Within r2SCAN with HSE06 band edges, RhTe2 on SiGe(001) (remark: this method failed its lab check) is found to have a ΦBn of 0.72 eV and a ΦBp of 0.32 eV. Within r2SCAN+rVV10 with HSE06 band edges, the PtTeSe/MoxW1−xS2 (x = 0.75) vdW heterojunction is found to have a conduction band step from Mo0.75W0.25S2 to PtTeSe of -0.422 eV. Ag(111) on Ga2O3(0001) (corundum structure) was studied in r2SCAN+rVV10 with HSE06 band edges, where its ΦBn equals 2.14 eV. Within r2SCAN+rVV10, I4/mcm Nb5Ge3(101) on R-3m LiCoO2(0001) (remark: this method failed a lab check: work of separation) is found to have a work of separation per unit area of 1.68 J/m². the H-terminated diamond(111)–Sc3CoC4 interface was studied in r2SCAN with HSE06 band edges (remark: this method failed its lab check), where its ΦBn equals 4.80 eV and its ΦBp equals 0.50 eV. F-43m CdSe(100) on P-4m2 InGaAs2(001) [zincblende (100)], fit 4 was studied in r2SCAN+rVV10 with dielectric-dependent hybrid r2SCAN band edges (remark: not checked against measurements), where its valence band step from InGaAs2 to CdSe equals -0.89 eV and its conduction band step from InGaAs2 to CdSe equals 0.28 eV. the InAlP2(001)–ZrPt3 interface was studied in r²SCAN, where its interface energy equals 0.80 J/m². Within r2SCAN+rVV10 with HSE06 band edges, SiS2(110) (Ibam) on a GeS(100) (Pnma) substrate is found to have a valence band step from GeS to SiS2 of -1.88 eV and a conduction band step from GeS to SiS2 of 0.31 eV. Within r2SCAN with HSE06 band edges, the Si(100)–TiSi interface, with segregated Te (remark: this method failed its lab check) is found to have a ΦBn of 0.29 eV and a ΦBp of 0.82 eV. Within r2SCAN+rVV10, a film of K(110) on ε-TaN-type TaN(10−11) is found to have an interface separation energy of 1.02 J/m², an effective work of adhesion min(W_sep, 2γ_metal) of 0.26 J/m², a contact angle (CA) of 0 ° and a separation between the metal and substrate slabs of 2.15 angstrom. ZrPtGe(100) (Pnma) with a FeAl6(001) (Cmcm) overlayer was studied in r2SCAN+rVV10, where its work of separation per unit area equals 3.70 J/m², its minimum atom–atom distance between film and substrate equals 2.46 angstrom and its work function difference (FeAl6 minus ZrPtGe) equals 0.72 eV. Within r2SCAN+rVV10, RhF3(10-14) (R-3c) with a GaAs(110) (F-43m) overlayer is found to have a work of separation per unit area of 2.03 J/m², a minimum atom–atom distance between film and substrate of 1.87 angstrom and an interface dipole of -2.82 eV. InSe(0001) (P-6m2) on a CaS(100) (Fm-3m) substrate was studied in r2SCAN+rVV10 with HSE06 band edges, where its valence band step from CaS to InSe equals -0.12 eV and its conduction band step from CaS to InSe equals -2.41 eV. Within HSE06+SOC, the InxGa1−xAs (x = 0.1875)–GaAs heterointerface, coherently strained to (001)-oriented Al0.25Ga0.75As is found to have a conduction band step from In0.1875Ga0.8125As to GaAs of 0.192 eV, a valence band step from GaAs to In0.1875Ga0.8125As of 0.071 eV, a calculated bandgap of In0.1875Ga0.8125As of 1.031 eV and a calculated bandgap of GaAs of 1.295 eV. Within r2SCAN+rVV10, Fm-3m BaF2(111) on Fm-3m Tl2PtCl6(111) is found to have a work of separation per unit area of 0.31 J/m², a minimum atom–atom distance between film and substrate of 2.63 angstrom and an interface dipole of -0.39 eV. Within r2SCAN+rVV10, VN(100) (Fm-3m) with a Nb5B6(010) (Cmmm) overlayer is found to have a work of separation per unit area of 3.24 J/m², a minimum atom–atom distance between film and substrate of 2.13 angstrom and a work function difference (Nb5B6 minus VN) of 0.27 eV.